Crystal	Symmetry	Case	Theory	Remark	Result
BN	F-43m	C on N's site next to Mg on B's site, in its lowest form at each charge	DD-r2SCAN	not checked against measurements	(0/−1) thermodynamic transition level above the valence band edge 1.83 eV; pressure coefficient of the (0/-1) transition level relative to the valence band maximum 5 meV/GPa; ∂(E_CBM − ε(0/-1))/∂P -2 meV/GPa
alpha-quartz GeO2	P3121	Pd on Ge's site	r2SCAN with HSE06 band edges	less sure for a partly filled d or f shell; a charge may not be stable; an unsure finite-size correction; the host's gap may be too narrow	(−2/−4) thermodynamic transition level above the valence band edge 5.46 eV; (−2/−4) thermodynamic transition level below the conduction band edge 0.02 eV
cubic yttrium sesquioxide	-	Y-site Si (Si_Y), 6-fold O-coordinated Y site, mean distance 2.28 Å, total magnetic moment 1 μB for q = 0 and 0 μB for q = -1, metastable configuration for q = 0	DFT (r2SCAN)	it has rearranged away from the named sites; one charge is never the lowest (negative U); this method missed its lab check	(0/−1) thermodynamic transition level above the valence band edge 3.06 eV; (0/−1) thermodynamic transition level below the conduction band edge 1.61 eV
gallium mononitride	-	Fe-Be pair (Fe_Ga–Be_Ga), minimum-energy configuration at every charge state	DFT (r2SCAN)	its two charges lie on unlike sites or axes; not checked against measurements	(0/−1) thermodynamic transition level above the valence band edge 0.51 eV; pressure coefficient of the (0/-1) transition level relative to the valence band maximum -3 meV/GPa; ∂(E_CBM − ε(0/-1))/∂P 38 meV/GPa
Al7ScN8	Cm	Al-site Pt (Pt_Al), ordered alloy, Wyckoff position 2a, coordinated by 4 N at an average distance of 1.91 Å	r2SCAN with HSE06 band edges	spin-orbit coupling matters here, and is left out; less sure for a partly filled d or f shell; an unsure finite-size correction; the host's gap may be too narrow	(−2/−3) thermodynamic transition level above the valence band edge 4.06 eV; (−2/−3) thermodynamic transition level below the conduction band edge 1.28 eV
monoclinic hafnium(IV) oxide	P2_1/c	H-In pair (H_i–In_Hf), M_tot = 0 μ_B at q = 0, M_tot = 1 μ_B at q = -1	HISS	one charge is never the lowest (negative U); this method missed its lab check	(0/−1) thermodynamic transition level above the valence band edge 6.37 eV; (0/−1) thermodynamic transition level below the conduction band edge 0.20 eV
ZnMgSe2	P-4m2	W at an interstitial site (W_i), ordered alloy	G0W0 from r2SCAN + r2SCAN+rVV10 relaxation energies	a lower state may be missing; spin-orbit coupling matters here, and is left out; less sure for a partly filled d or f shell; a charge may not be stable; the host's gap may be too narrow; not converged with the cell's size; not checked against measurements	(+1/0) thermodynamic transition level above the valence band edge 2.99 eV
monoclinic ZrO2	P21/c	N on O's site next to Y on Zr's site, in its lowest form at each charge	DD-r2SCAN	its two charges lie on unlike sites or axes; not checked against measurements	(+3/+1) thermodynamic transition level above the valence band edge 1.98 eV; pressure coefficient of the (+3/+1) transition level relative to the valence band maximum -10 meV/GPa; ∂(E_CBM − ε(+3/+1))/∂P 12 meV/GPa
gallium monophosphide	-	Ga-site Mo (Mo_Ga), minimum-energy configuration at every charge state	DFT (r2SCAN)	not checked against measurements	(0/−1) thermodynamic transition level above the valence band edge 1.14 eV; pressure coefficient of the (0/-1) transition level relative to the valence band maximum -9 meV/GPa; ∂(E_CBM − ε(0/-1))/∂P -11 meV/GPa
sapphire (aluminum(III) oxide)	-	Al-site Re (Re_Al), M_tot = 0 μ_B at q = +4, M_tot = 1 μ_B at q = +3	hybrid DFT (HSE06)	an unsure charge correction	(+4/+3) thermodynamic transition level above the valence band edge 0.53 eV; (+4/+3) thermodynamic transition level below the conduction band edge 7.59 eV
alpha-gallium sesquioxide	-	Mn at an interstitial site (Mn_i)	r2SCAN with HSE06 band edges	a lower state may be missing; less sure for a partly filled d or f shell; the host's gap may be too narrow	(+2/+1) thermodynamic transition level above the valence band edge 4.27 eV; (+2/+1) thermodynamic transition level below the conduction band edge 0.37 eV
3C-carborundum	F-43m	Si-site Zn (Zn_Si), M_tot = 1 μ_B at q = -1, M_tot = 0 μ_B at q = -2	HISS	this method missed its lab check	(−1/−2) thermodynamic transition level above the valence band edge 1.61 eV; (−1/−2) thermodynamic transition level below the conduction band edge 1.14 eV
rhombohedral lanthanum aluminium oxide	-	La-site Ta (Ta_La)	DD-RSH-CAM	spin-orbit coupling matters here, and is left out; less sure for a partly filled d or f shell; r2SCAN misplaces the host's 4f levels; the host's gap may be too wide	(+2/+1) thermodynamic transition level above the valence band edge 4.10 eV; (+2/+1) thermodynamic transition level below the conduction band edge 2.32 eV; (+1/0) thermodynamic transition level above the valence band edge 4.78 eV; (+1/0) thermodynamic transition level below the conduction band edge 1.64 eV; (0/−1) thermodynamic transition level above the valence band edge 6.02 eV; (0/−1) thermodynamic transition level below the conduction band edge 0.40 eV
gamma-indium(II) selenide	R3m	Fe at an interstitial site (Fe_i)	hybrid DFT (HSE06)	a lower state may be missing; less sure for a partly filled d or f shell; this method missed its lab check	(+2/+1) thermodynamic transition level above the valence band edge 0.68 eV; (+2/+1) thermodynamic transition level below the conduction band edge 0.46 eV
α-quartz silicon(IV) oxide	-	Mg-Ge pair (Mg_Si–Ge_Si), minimum-energy configuration at every charge state	DFT (r2SCAN)	its two charges lie on unlike sites or axes; not checked against measurements	(0/−1) thermodynamic transition level above the valence band edge 0.98 eV
rutile SnO2	P42/mnm	Mg on Sn's site, net spin 1 μB at charge -1 and 0 μB at charge -2	HISS	this method missed its lab check	(−1/−2) thermodynamic transition level above the valence band edge 1.89 eV; (−1/−2) thermodynamic transition level below the conduction band edge 2.16 eV